## gas-phase ion-pair formation e⁻ + SbMe2Ph → SbMePh⁺ + CH3⁻ + e⁻
r2SCAN-D4//ωB97X-D3(BJ) results
remark: not checked against measurements
reaction threshold energy from thermochemistry at 0 K: 9.43 eV

## dissociative ionization of gas-phase AsH2(NiPr2) by electron impact to give AsH(NiPr2)⁺ + H + 2e⁻
B2GP-PLYP-D3(BJ)//ωB97X-D3(BJ) results
remark: not checked against measurements
reaction threshold energy from thermochemistry at 0 K: 9.01 eV

## gas-phase ion-pair formation e⁻ + GaMe3(OMe2) → GaMe3⁻ + Me2O⁺ + e⁻
CCSD(T)//ωB97X-D3(BJ) results
remark: not checked against measurements
reaction threshold energy from thermochemistry at 0 K: 10.62 eV

## formation of the TaCl2Br2⁺/Br⁻ ion pair in electron collisions with free TaCl2Br3 molecules
CCSD(T)//ωB97X-D3(BJ) results
remark: not checked against measurements
reaction threshold energy from thermochemistry at 0 K: 6.59 eV

## gas-phase dissociative ionization e⁻ + Sb(SiMe3)Cl2 → Sb(SiMe3)Cl⁺ (rearranged) + Cl + 2 e⁻
ωB97M-V//ωB97X-D3(BJ) results
remark: not checked against measurements
reaction threshold energy from thermochemistry at 0 K: 10.58 eV

## gas-phase DEA pathway of TeCl(NiPr2) with TeCl⁻ as the ionic fragment and NiPr2 as the neutral fragment
CCSD(T)//ωB97X-D3(BJ) results
remark: not checked against measurements
reaction threshold energy from thermochemistry at 0 K: -0.28 eV

## PdH(CF3COCHCOCF3) + e⁻ → PdH + [CF3COCHCOCF3]⁺ (rearranged) + 2 e⁻, gas phase, hfac: hexafluoroacetylacetonato
ωB97M-V//ωB97X-D3(BJ) results
remark: not checked against measurements
reaction threshold energy from thermochemistry at 0 K: 12.70 eV

## the gas-phase dissociative electron attachment e⁻ + Ti(CH2Ph)Cl3 → TiCl3 + CH2Ph⁻
B2GP-PLYP-D3(BJ)//ωB97X-D3(BJ) results
remark: not checked against measurements
reaction threshold energy from thermochemistry at 0 K: 1.23 eV

## the gas-phase dissociative ionization e⁻ + GaCl2(SMe) → GaCl2 + SMe⁺ (rearranged) + 2 e⁻
PBE0-D3(BJ)//ωB97X-D3(BJ) results
remark: not checked against measurements
reaction threshold energy from thermochemistry at 0 K: 11.20 eV

## the gas-phase dissociative ionization e⁻ + MgH(NiPr2) → MgH + NiPr2⁺ (rearranged) + 2 e⁻
PBE0-D3(BJ)//ωB97X-D3(BJ) results
remark: not checked against measurements
reaction threshold energy from thermochemistry at 0 K: 7.54 eV

## the gas-phase ion-pair formation e⁻ + BCl2(NC4H8) → BCl(NC4H8)⁺ + Cl⁻ + e⁻, ligand: pyrrolidino
PBE0-D3(BJ)//ωB97X-D3(BJ) results
remark: not checked against measurements
reaction threshold energy from thermochemistry at 0 K: 7.89 eV

## gas-phase dissociative electron attachment e⁻ + TaO(OH)(OtBu)2 → Ta(OH)(OtBu)2 + O⁻
B2GP-PLYP-D3(BJ)//ωB97X-D3(BJ) results
remark: not checked against measurements
reaction threshold energy from thermochemistry at 0 K: 6.70 eV

## gas-phase dissociative ionization e⁻ + Al(OH)(Me-amd)2 → Al(Me-amd)2⁺ + OH + 2 e⁻, Me-amd: N,N'-dimethylacetamidinato
PBE0-D3(BJ)//ωB97X-D3(BJ) results
remark: not checked against measurements
reaction threshold energy from thermochemistry at 0 K: 9.09 eV

## the gas-phase dissociative ionization e⁻ + PtCl2(tmeda) → PtCl(tmeda)⁺ + Cl + 2 e⁻, tmeda: tetramethylethylenediamine
ωB97M-V//ωB97X-D3(BJ) results
remark: not checked against measurements
reaction threshold energy from thermochemistry at 0 K: 9.97 eV

## gas-phase dissociative electron attachment e⁻ + Y(NMe2)3 → Y(NMe2)2⁻ + NMe2
ωB97M-V//ωB97X-D3(BJ) results
remark: not checked against measurements
reaction threshold energy from thermochemistry at 0 K: 2.81 eV

## the gas-phase dissociative ionization e⁻ + Y(iPr)Cl2 → Y(iPr)Cl + Cl⁺ + 2 e⁻
r2SCAN-D4//ωB97X-D3(BJ) results
remark: not checked against measurements
reaction threshold energy from thermochemistry at 0 K: 18.40 eV

## gas-phase ion-pair formation e⁻ + Te(NEt2)(OH) → Te(NEt2)⁺ + OH⁻ + e⁻
r2SCAN-D4//ωB97X-D3(BJ) results
remark: not checked against measurements; a ground state's spin is unsure
reaction threshold energy from thermochemistry at 0 K: 8.19 eV

## the gas-phase dissociative ionization e⁻ + BCl3(py) → BCl3 + pyridine⁺ + 2 e⁻, py: pyridine
CCSD(T)//ωB97X-D3(BJ) results
remark: not checked against measurements
reaction threshold energy from thermochemistry at 0 K: 10.37 eV

## gas-phase dissociative electron attachment e⁻ + W(CO)5(NMe3) → W(CO)4(NMe3)⁻ + CO
ωB97M-V//ωB97X-D3(BJ) results
remark: not checked against measurements
reaction threshold energy from thermochemistry at 0 K: 0.50 eV

## gas-phase dissociative electron attachment e⁻ + YH(NMe2)2 → Y(NMe2)2 + H⁻
ωB97M-V//ωB97X-D3(BJ) results
remark: not checked against measurements
reaction threshold energy from thermochemistry at 0 K: 2.40 eV

## gas-phase dissociative electron attachment e⁻ + IrCp(CO)(NCMe) → Ir(CO)(NCMe) + Cp⁻, NCMe: acetonitrile
r2SCAN-D4//ωB97X-D3(BJ) results
remark: not checked against measurements
reaction threshold energy from thermochemistry at 0 K: 1.54 eV

## gas-phase dissociative ionization e⁻ + Cu(thd)2 → Cu(thd) + thd⁺ (rearranged) + 2 e⁻, thd: 2,2,6,6-tetramethyl-3,5-heptanedionato
r2SCAN-D4//ωB97X-D3(BJ) results
remark: not checked against measurements
reaction threshold energy from thermochemistry at 0 K: 9.73 eV

## the gas-phase dissociative ionization e⁻ + GeCl3(hfac) → GeCl3 + hfac⁺ (rearranged) + 2 e⁻, hfac: hexafluoroacetylacetonato
B2GP-PLYP-D3(BJ)//ωB97X-D3(BJ) results
remark: not checked against measurements
reaction threshold energy from thermochemistry at 0 K: 13.15 eV

## gas-phase ion-pair formation e⁻ + PhPO3H2 → C6H6O3P⁺ (SMILES [O]P(=O)(O)c1ccccc1) + H⁻ + e⁻, parent molecule: phenylphosphonic acid
CCSD(T)//ωB97X-D3(BJ) results
remark: not checked against measurements; a ground state's spin is unsure
reaction threshold energy from thermochemistry at 0 K: 13.70 eV

## e⁻ + Sc(iPr)Cl2 → ScCl2⁺ + iPr + 2 e⁻ (gas-phase DI)
ωB97M-V//ωB97X-D3(BJ) results
remark: not checked against measurements
reaction threshold energy from thermochemistry at 0 K: 9.82 eV

## gas-phase dissociative electron attachment e⁻ + Mg(EtCp)(NH2) → Mg(NH2)⁻ + EtCp
CCSD(T)//ωB97X-D3(BJ) results
remark: not checked against measurements
reaction threshold energy from thermochemistry at 0 K: 2.49 eV

## the gas-phase ion-pair formation e⁻ + SbMe2(tBu) → SbMe(tBu)⁺ + CH3⁻ + e⁻
r2SCAN-D4//ωB97X-D3(BJ) results
remark: not checked against measurements
reaction threshold energy from thermochemistry at 0 K: 9.63 eV

## the gas-phase dissociative electron attachment e⁻ + Y(OAc)3 → Y(OAc)2⁻ + OAc
PBE0-D3(BJ)//ωB97X-D3(BJ) results
remark: not checked against measurements
reaction threshold energy from thermochemistry at 0 K: 5.56 eV

## gas-phase ion-pair formation e⁻ + Mo(CO)(PH3) → Mo(PH3)⁻ (as loosely held pieces) + CO⁺ + e⁻
ωB97M-V//ωB97X-D3(BJ) results
remark: not checked against measurements; a ground state's spin is unsure; the neutral has a lower form
reaction threshold energy from thermochemistry at 0 K: 14.78 eV

## gas-phase dissociative ionization e⁻ + TaCl4(OMe) → TaCl3(OMe) + Cl⁺ + 2 e⁻
CCSD(T)//ωB97X-D3(BJ) results
remark: not checked against measurements
reaction threshold energy from thermochemistry at 0 K: 16.82 eV

## the gas-phase ion-pair formation e⁻ + ZnEt(iPr) → Zn(iPr)⁺ + C2H5⁻ + e⁻
CCSD(T)//ωB97X-D3(BJ) results
remark: not checked against measurements
reaction threshold energy from thermochemistry at 0 K: 9.82 eV

## EI channel yielding a rearranged dimethylacetamidinate ion Me-amd⁺ and neutral AlCl2 from gas-phase AlCl2(Me-amd), with 2 electrons outgoing, Me-amd: N,N'-dimethylacetamidinato
CCSD(T)//ωB97X-D3(BJ) results
remark: not checked against measurements
reaction threshold energy from thermochemistry at 0 K: 13.63 eV